Calculated properties

| compound | space group | method | result |
|---|---|---|---|
| AuCu4Ni2 | P-1 | PBEsol | formation energy 0.02 eV/atom |
| Rh6PtCu | C2/m | r2SCAN | mean distance from the Pt site to its 12 nearest neighbours 2.701 Å |